Simulation summary

Task: estimate the binary-encounter-Bethe (BEB) theory on Hartree-Fock orbitals with an ωB97M-V threshold result for gaseous CHFCl2 (name: dichlorofluoromethane) (remark: not checked against measurements).
Answer: Maxwellian electron-impact ionization rate coefficient at T_e = 2 eV 9.1e-17 m³/s, Maxwellian electron-impact ionization rate coefficient at T_e = 3 eV 1e-15 m³/s, Maxwellian electron-impact ionization rate coefficient at T_e = 5 eV 8.4e-15 m³/s and Maxwellian electron-impact ionization rate coefficient at T_e = 10 eV 5.1e-14 m³/s

Q: What does DFT (r2SCAN) give for Ti-doped Σ7 (321)[-111] symmetric tilt grain boundary in fcc Cu (replacing copper 1.1 Å from the grain-boundary plane, one solute atom for every 0.96 nm²) (remark: this method missed its lab check)?
A: The E_seg relative to a substitutional site in bulk Cu (negative if bound) is -0.26 eV.

Q: What does r2SCAN on HSE06 geometries give for the Si_Ga-N_O associate in InGaZnO4 (space group #10) (Ga and Zn ordered in rows, charge +1, spin 1/2, on the O site with 2 Ga and 2 Zn at a mean 2.03 Å, about C1 symmetry, nucleus: Si with 3 O at 1.64 to 1.69 Å and 1 N at 1.76 Å, part of the defect, 1.76 Å from the atom with the most spin) (remark: the isotropic part lacks core polarization)?
A: The ²⁹Si isotropic hyperfine coupling constant is 35.2 MHz and the ²⁹Si dipolar hyperfine coupling T (A∥ = a_iso + 2T) is -0.38 MHz.

Task: estimate the LAK on r2SCAN geometries result for an In atom (with a share of the trapped electrons; neighbours O at 2.07, 2.15 and 2.27 Å; nearest metal Ga at 2.70 Å; 2.58 Å from the defect) at interstitial H (charge -1; as a hydroxyl; nearest metals In at 2.6 Å, Ga at 2.6 Å, In at 2.6 Å, Ga at 2.9 Å and Ga at 3.3 Å) in amorphous 1:2:1 indium-gallium-zinc oxide (remark: such values missed their lab check, which had only other elements; a learned potential made the glass; metals trap two of the electrons, and in HSE06 such forms are almost never as stable as charge +1; includes a lasting rearrangement of the glass).
Answer: nuclear quadrupole interaction constant C_Q(¹¹⁵In) -460 MHz and asymmetry parameter of the nuclear quadrupole interaction 0.47

Task: estimate the r2SCAN on HSE06 geometries result for the Cu_i-B_Si associate in α-quartz SiO2 (charge +1, spin 1/2, about C1 symmetry, nucleus: O with 1 B at 1.54 Å, 1 Si at 1.66 Å and 1 Cu at 2.00 Å, 2.0 Å from the atom with the most spin) (remark: in a test radical the isotropic part was over 25% off the all-electron value).
Answer: ¹⁷O Fermi contact term -55.2 MHz and b(¹⁷O) in A∥ = a + 2b -15.2 MHz

Task: estimate the PBEsol on r2SCAN+rVV10 geometries result for a shorted FeCAP made of (001)-oriented Pca21 ZrO2 and (111)-oriented, tantalum-terminated TaN electrodes (t_FE = 8 cation layers, B1-TaN strained to the FE lattice, abrupt monodomain model, P vs. cubic fluorite) (remark: the same calculation in HSE06 missed its lab check; an electrode reconstructed).
Answer: φ_Bn at the interface where P points from the electrode into the film 0.72 eV, E_C − E_F at the interface that the polarisation points towards 1.23 eV, hole SBH at the interface on the tail side of the polarization vector 3.14 eV and Φ_p (P pointing toward the interface) 2.62 eV

Q: What does transition-state theory on r2SCAN+rVV10 with PBEsol's prefactor give for a single Ru adatom at an A step (with a square microfacet), with Sn in every third site of its edge, of Ru(0001) (remark: this method missed its lab check on barriers; the adatom is metastable, as it's lower once it enters or rearranges the surface; functionals disagree on its spin; the slab's magnetism may be an artefact; the added element's arrangement is assumed; the prefactor is assumed, and may be tenfold off)?
A: The frequency per pathway of exchange descent at the step edge at 25 °C is 390000 s⁻¹, the frequency per pathway of exchange descent at the step edge at 100 °C is 9.7e+06 s⁻¹, the frequency per pathway of exchange descent at the step edge at 250 °C is 3.7e+08 s⁻¹ and the frequency per pathway of exchange descent at the step edge at 400 °C is 2.8e+09 s⁻¹.

Task: estimate the DFT (r2SCAN) result for an O atom (bonded to 3 In and 1 Zn; 2.99 Å from the defect) at an O vacancy (charge +2; the missing O was bonded to 2 In and 2 Zn; nearest metals Zn at 2.3 Å, In at 2.5 Å, In at 2.7 Å, Zn at 3.1 Å and Zn at 3.2 Å) in a-InZnO (In:Zn = 1:1) (remark: not checked against measurements; a learned potential made the glass; without the cell's charged background, about 0.2 eV higher per unit of positive charge; with the core hole its sign may differ).
Answer: O 1s XPS binding energy shift (initial-state approximation) referenced to the mean of all O sites in the defect-free film 0.15 eV and change in the atom's initial-state O 1s binding energy on introducing the defect 0.33 eV

Q: What does one-shot HSE06 on r2SCAN+rVV10 orbitals and geometries give for a free-standing (001)-oriented anatase TiO2 film (I41/amd, 8 cation layers thick) (pristine surface) (remark: not checked against measurements; one-shot gaps come out too wide in this compound; the k-mesh can miss a band edge)?
A: The χ (mean of both faces) is 3.84 eV and the computed VBM–CBM gap (counting any surface states) is 3.67 eV.

Task: estimate the HSE06 ΔSCF result for a Si atom (bonded to 2 O at 1.64 to 1.66 Å and 2 Si at 2.30 to 2.33 Å; bonded to the added O; 0.7 Å into the Si from the Si/SiO2 interface at the channel's upper face) at a Si dangling bond (backed by two Si and one O) with added OH (charge 0; 0.2 Å into the amorphous SiO2 from the Si/SiO2 interface at the channel's upper face) in a stack of Si(001)/SiO2/HfO2 stack (remark: atoms' shifts narrowly missed their lab check; one small model of the interface; the frozen core made Si's shifts 12% too large in test molecules).
Answer: Si 2p binding energy shift with respect to the average in the interior of defect-free silicon 1.46 eV

Q: What does rev-vdW-DF2 give for the reaction cyclo[CH2CH2CH2CH2CH]* → cyclo[CH2CH2CH2CHCH]* + H* on Ir(111) (remark: this method missed its lab check)?
A: The reaction barrier measured from the adsorbed reactant is 0.32 eV.

Q: What does B2GP-PLYP-D3(BJ)//ωB97X-D3(BJ) give for the gas-phase dissociative electron attachment e⁻ + Bi(OtBu) → Bi⁻ + OtBu (remark: not checked against measurements)?
A: The E_th (thermochemical, 0 K) is 1.36 eV.

Q: What does LDA on r2SCAN+rVV10 geometries give for the LaNiO3(001)/Pca2_1-ZrO2(001)/LaNiO3(001) heterostructure in short circuit with LaO electrode termination at both interfaces (8 cation planes thick, cubic perovskite LaNiO3 strained to fit the film, abrupt single-domain model, polarization counted from cubic fluorite) (remark: the same calculation in r2SCAN+rVV10 missed its lab check; the electrode is strained by up to 5.7%; an electrode reconstructed; includes any change in the interface's bonding)?
A: The Φ_n(P away from electrode) − Φ_n(P toward electrode) is 0.30 eV.

Task: estimate the B3LYP-D4/C-PCM result for the aqueous cleavage of the Si-H bond of Si(BH3⁻)(SiH3)(OH)-H (a cluster model of silicon with boron) by OH⁻ (3 further explicit waters, etchant at 1 mol/L, associative path) (remark: this method missed its lab check; continuum solvation is poor at so high a charge).
Answer: Gibbs energy change at 25 °C on going from the structure at the foot of the ωB97M-V barrier to the one at its top 96.5 kJ/mol

Task: estimate the HSE06 on r2SCAN+rVV10 geometries result for antipolar orthorhombic (Pbca) Hf0.5Zr0.5O2 with Ge on 6.25% of the cation sites (clamped to the polar phase's (001) plane at -2% biaxial strain, in its own lowest orientation, one quasi-random Hf15Zr15Ge2O64 cell) (remark: not checked against measurements).
Answer: relative energy (polar Pca2_1 film = 0) -3.0 meV per formula unit

Q: What does LC-ωPBE-D3(BJ)/SMD//B3LYP-D4 with no outer waters give for the aqueous equilibrium [WO3(OH)]⁻ + C3H4O4 ⇌ [WO2(C3H2O4)(OH)(H2O)]⁻ (ligand, in any protonation state: malonate) (remark: not checked against measurements, and ωB97M-V/SMD's mean absolute error on binding constants is 8.1 log units)?
A: The log10(K_eq) at T = 25 °C is 4.8.